According to PET-OMat-S (machine-learned potential), orthorhombic CuAg$_{3}$TiTe$_{4}$ (I222) has a mean atomic volume of 28.6 Å3/atom.

At the r2SCAN+D3(BJ)-ATM level, monoclinic Ca$_{3}$Ag$_{2}$F$_{8}$ (P2/m) shows a mean atomic volume of 17.9 Å3/atom.

At the r2SCAN+D4 level, orthorhombic GaAlNAs (Pmn2$_{1}$) shows a mean atomic volume of 15.4 Å3/atom.

At the rev-vdW-DF2 level, monoclinic TiHf$_{3}$Se$_{8}$ (P2/m) shows a mean atomic volume of 24.0 Å3/atom.

At the DFT-PBEsol level, hexagonal MgNiGa (P$\bar{6}$2m) shows a mean atomic volume of 14.3 Å3/atom.

At the HSE12 level, tetragonal LaYCd$_{6}$ (P4/mmm) shows a mean atomic volume of 24.1 Å3/atom.

At the PET-OMat-S (machine-learned potential) level, trigonal PrAl2Si2 (P-3m1) shows a mean atomic volume of 21.4 Å3/atom.

At the PET-OMat-S (machine-learned potential) level, orthorhombic Cs$_{2}$K$_{2}$TeSe (Imma) shows a mean atomic volume of 45.3 Å3/atom.